First-principles data

According to r2SCAN meta-GGA, SrCa2S3 in P-3m1 has a vibrational free energy at 50 K of 34 meV/atom, a vibrational free energy at 100 K of 32 meV/atom, a vibrational free energy at 200 K of 16 meV/atom, a vibrational free energy at 298 K of -10 meV/atom, a vibrational free energy at 600 K of -133 meV/atom and a vibrational free energy at 1000 K of -355 meV/atom.
At the r2SCAN meta-GGA level, AgAu2O4 in I41/a shows a vibrational free energy at 50 K of 60 meV/atom, a vibrational free energy at 100 K of 58 meV/atom, a vibrational free energy at 200 K of 45 meV/atom, a vibrational free energy at 298 K of 25 meV/atom, a vibrational free energy at 600 K of -73 meV/atom and a vibrational free energy at 1000 K of -260 meV/atom.
At the r2SCAN+rVV10 level, C4H13NO6P2Zn in P-1 shows a vibrational free energy at 50 K of 207 meV/atom, a vibrational free energy at 100 K of 206 meV/atom, a vibrational free energy at 200 K of 200 meV/atom, a vibrational free energy at 298 K of 191 meV/atom, a vibrational free energy at 600 K of 141 meV/atom and a vibrational free energy at 1000 K of 38 meV/atom.
According to r2SCAN+U, Sr2HoMoO6 in No. 14 has a vibrational free energy at 50 K of 55 meV/atom, a vibrational free energy at 100 K of 53 meV/atom, a vibrational free energy at 200 K of 40 meV/atom, a vibrational free energy at 298 K of 20 meV/atom, a vibrational free energy at 600 K of -82 meV/atom and a vibrational free energy at 1000 K of -273 meV/atom.
At the r2SCAN meta-GGA level, body-centered cubic V shows a vibrational free energy at 50 K of 33 meV/atom, a vibrational free energy at 100 K of 30 meV/atom, a vibrational free energy at 200 K of 14 meV/atom, a vibrational free energy at 298 K of -14 meV/atom, a vibrational free energy at 600 K of -140 meV/atom and a vibrational free energy at 1000 K of -366 meV/atom.
At the r2SCAN+rVV10 level, Sr2VS4 in No. 34 shows a vibrational free energy at 50 K of 35 meV/atom, a vibrational free energy at 100 K of 31 meV/atom, a vibrational free energy at 200 K of 12 meV/atom, a vibrational free energy at 298 K of -18 meV/atom, a vibrational free energy at 600 K of -150 meV/atom and a vibrational free energy at 1000 K of -383 meV/atom.
At the r2SCAN+rVV10 level, 3R-MoSeS shows a vibrational free energy at 50 K of 46 meV/atom, a vibrational free energy at 100 K of 44 meV/atom, a vibrational free energy at 200 K of 32 meV/atom, a vibrational free energy at 298 K of 11 meV/atom, a vibrational free energy at 600 K of -94 meV/atom and a vibrational free energy at 1000 K of -292 meV/atom.
According to r2SCAN+U, FeAs2O6 in C2/m has a vibrational free energy at 50 K of 82 meV/atom, a vibrational free energy at 100 K of 81 meV/atom, a vibrational free energy at 200 K of 75 meV/atom, a vibrational free energy at 298 K of 63 meV/atom, a vibrational free energy at 600 K of -7 meV/atom and a vibrational free energy at 1000 K of -152 meV/atom.
At the r2SCAN+rVV10 level, SrSn2Cl6·5H2O in No. 15 shows a vibrational free energy at 50 K of 150 meV/atom, a vibrational free energy at 100 K of 147 meV/atom, a vibrational free energy at 200 K of 133 meV/atom, a vibrational free energy at 298 K of 112 meV/atom, a vibrational free energy at 600 K of 16 meV/atom and a vibrational free energy at 1000 K of -158 meV/atom.
At the r2SCAN meta-GGA level, stannite Cu2ZnSiSe4 shows a vibrational free energy at 50 K of 31 meV/atom, a vibrational free energy at 100 K of 27 meV/atom, a vibrational free energy at 200 K of 7 meV/atom, a vibrational free energy at 298 K of -24 meV/atom, a vibrational free energy at 600 K of -162 meV/atom and a vibrational free energy at 1000 K of -404 meV/atom.
At the r2SCAN meta-GGA level, Zn3GaB6PO12 in No. 160 shows a vibrational free energy at 50 K of 107 meV/atom, a vibrational free energy at 100 K of 106 meV/atom, a vibrational free energy at 200 K of 101 meV/atom, a vibrational free energy at 298 K of 91 meV/atom, a vibrational free energy at 600 K of 33 meV/atom and a vibrational free energy at 1000 K of -93 meV/atom.
At the r2SCAN meta-GGA level, Ba3TiIr2O9 in P63/mmc shows a vibrational free energy at 50 K of 55 meV/atom, a vibrational free energy at 100 K of 53 meV/atom, a vibrational free energy at 200 K of 41 meV/atom, a vibrational free energy at 298 K of 21 meV/atom, a vibrational free energy at 600 K of -79 meV/atom and a vibrational free energy at 1000 K of -268 meV/atom.
According to r2SCAN meta-GGA, SrFe2As2 in No. 139 has a vibrational free energy at 50 K of 29 meV/atom, a vibrational free energy at 100 K of 25 meV/atom, a vibrational free energy at 200 K of 4 meV/atom, a vibrational free energy at 298 K of -27 meV/atom, a vibrational free energy at 600 K of -167 meV/atom and a vibrational free energy at 1000 K of -411 meV/atom.
According to r2SCAN meta-GGA, BaGe2F6 in No. 15 has a vibrational free energy at 50 K of 41 meV/atom, a vibrational free energy at 100 K of 37 meV/atom, a vibrational free energy at 200 K of 18 meV/atom, a vibrational free energy at 298 K of -10 meV/atom, a vibrational free energy at 600 K of -137 meV/atom and a vibrational free energy at 1000 K of -364 meV/atom.
According to r2SCAN meta-GGA, PdSbTe in No. 198 has a vibrational free energy at 50 K of 21 meV/atom, a vibrational free energy at 100 K of 16 meV/atom, a vibrational free energy at 200 K of -9 meV/atom, a vibrational free energy at 298 K of -46 meV/atom, a vibrational free energy at 600 K of -203 meV/atom and a vibrational free energy at 1000 K of -472 meV/atom.
According to r2SCAN meta-GGA, Hf2NbC3 in P-3m1 has a vibrational free energy at 50 K of 69 meV/atom, a vibrational free energy at 100 K of 67 meV/atom, a vibrational free energy at 200 K of 58 meV/atom, a vibrational free energy at 298 K of 42 meV/atom, a vibrational free energy at 600 K of -43 meV/atom and a vibrational free energy at 1000 K of -211 meV/atom.
At the r2SCAN meta-GGA level, Sr3LaNb3O12 in No. 146 shows a vibrational free energy at 50 K of 60 meV/atom, a vibrational free energy at 100 K of 58 meV/atom, a vibrational free energy at 200 K of 46 meV/atom, a vibrational free energy at 298 K of 27 meV/atom, a vibrational free energy at 600 K of -70 meV/atom and a vibrational free energy at 1000 K of -255 meV/atom.
According to r2SCAN+rVV10, Mg2HgSe3 in No. 9 has a vibrational free energy at 50 K of 29 meV/atom, a vibrational free energy at 100 K of 23 meV/atom, a vibrational free energy at 200 K of -1 meV/atom, a vibrational free energy at 298 K of -36 meV/atom, a vibrational free energy at 600 K of -185 meV/atom and a vibrational free energy at 1000 K of -442 meV/atom.
According to r2SCAN meta-GGA, CsAlSiO4 in Pna21 has a vibrational free energy at 50 K of 82 meV/atom, a vibrational free energy at 100 K of 79 meV/atom, a vibrational free energy at 200 K of 67 meV/atom, a vibrational free energy at 298 K of 49 meV/atom, a vibrational free energy at 600 K of -41 meV/atom and a vibrational free energy at 1000 K of -213 meV/atom.
At the r2SCAN+rVV10 level, CdS in No. 59 shows a vibrational free energy at 50 K of 30 meV/atom, a vibrational free energy at 100 K of 24 meV/atom, a vibrational free energy at 200 K of 0.0 meV/atom, a vibrational free energy at 298 K of -35 meV/atom, a vibrational free energy at 600 K of -183 meV/atom and a vibrational free energy at 1000 K of -438 meV/atom.
According to r2SCAN meta-GGA, AuCu3-type YPd3 has a vibrational free energy at 50 K of 23 meV/atom, a vibrational free energy at 100 K of 18 meV/atom, a vibrational free energy at 200 K of -5 meV/atom, a vibrational free energy at 298 K of -40 meV/atom, a vibrational free energy at 600 K of -191 meV/atom and a vibrational free energy at 1000 K of -451 meV/atom.
At the r2SCAN+rVV10 level, Sr2Hf3S8 in No. 12 shows a vibrational free energy at 50 K of 35 meV/atom, a vibrational free energy at 100 K of 31 meV/atom, a vibrational free energy at 200 K of 13 meV/atom, a vibrational free energy at 298 K of -15 meV/atom, a vibrational free energy at 600 K of -144 meV/atom and a vibrational free energy at 1000 K of -374 meV/atom.
According to r2SCAN+rVV10, Mg5Te4Se in No. 156 has a vibrational free energy at 50 K of 29 meV/atom, a vibrational free energy at 100 K of 24 meV/atom, a vibrational free energy at 200 K of 1 meV/atom, a vibrational free energy at 298 K of -33 meV/atom, a vibrational free energy at 600 K of -178 meV/atom and a vibrational free energy at 1000 K of -431 meV/atom.
According to r2SCAN meta-GGA, Y2B3C2 in No. 65 has a vibrational free energy at 50 K of 89 meV/atom, a vibrational free energy at 100 K of 88 meV/atom, a vibrational free energy at 200 K of 82 meV/atom, a vibrational free energy at 298 K of 69 meV/atom, a vibrational free energy at 600 K of -3 meV/atom and a vibrational free energy at 1000 K of -150 meV/atom.
At the r2SCAN meta-GGA level, Al4TiO8 in No. 12 shows a vibrational free energy at 50 K of 88 meV/atom, a vibrational free energy at 100 K of 88 meV/atom, a vibrational free energy at 200 K of 84 meV/atom, a vibrational free energy at 298 K of 74 meV/atom, a vibrational free energy at 600 K of 12 meV/atom and a vibrational free energy at 1000 K of -122 meV/atom.
According to r2SCAN+rVV10, PdAuF6 in No. 14 has a vibrational free energy at 50 K of 51 meV/atom, a vibrational free energy at 100 K of 48 meV/atom, a vibrational free energy at 200 K of 33 meV/atom, a vibrational free energy at 298 K of 10 meV/atom, a vibrational free energy at 600 K of -100 meV/atom and a vibrational free energy at 1000 K of -303 meV/atom.
According to r2SCAN+rVV10, KPrSiS4 in P21 has a vibrational free energy at 50 K of 41 meV/atom, a vibrational free energy at 100 K of 37 meV/atom, a vibrational free energy at 200 K of 20 meV/atom, a vibrational free energy at 298 K of -7 meV/atom, a vibrational free energy at 600 K of -131 meV/atom and a vibrational free energy at 1000 K of -354 meV/atom.
According to r2SCAN meta-GGA, Ca2Cu2Ga in Immm has a vibrational free energy at 50 K of 25 meV/atom, a vibrational free energy at 100 K of 20 meV/atom, a vibrational free energy at 200 K of -1 meV/atom, a vibrational free energy at 298 K of -35 meV/atom, a vibrational free energy at 600 K of -181 meV/atom and a vibrational free energy at 1000 K of -434 meV/atom.
According to r2SCAN+rVV10, CuZrF6·4H2O in P21/c has a vibrational free energy at 50 K of 161 meV/atom, a vibrational free energy at 100 K of 159 meV/atom, a vibrational free energy at 200 K of 149 meV/atom, a vibrational free energy at 298 K of 134 meV/atom, a vibrational free energy at 600 K of 58 meV/atom and a vibrational free energy at 1000 K of -87 meV/atom.
At the r2SCAN meta-GGA level, CaSnB2S6 in No. 148 shows a vibrational free energy at 50 K of 56 meV/atom, a vibrational free energy at 100 K of 53 meV/atom, a vibrational free energy at 200 K of 39 meV/atom, a vibrational free energy at 298 K of 16 meV/atom, a vibrational free energy at 600 K of -92 meV/atom and a vibrational free energy at 1000 K of -291 meV/atom.
At the r2SCAN meta-GGA level, K2LiCoH6 in No. 164 shows a vibrational free energy at 50 K of 136 meV/atom, a vibrational free energy at 100 K of 135 meV/atom, a vibrational free energy at 200 K of 126 meV/atom, a vibrational free energy at 298 K of 113 meV/atom, a vibrational free energy at 600 K of 49 meV/atom and a vibrational free energy at 1000 K of -80 meV/atom.
At the r2SCAN+rVV10 level, GaTeCl in No. 58 shows a vibrational free energy at 50 K of 26 meV/atom, a vibrational free energy at 100 K of 21 meV/atom, a vibrational free energy at 200 K of -4 meV/atom, a vibrational free energy at 298 K of -39 meV/atom, a vibrational free energy at 600 K of -190 meV/atom and a vibrational free energy at 1000 K of -450 meV/atom.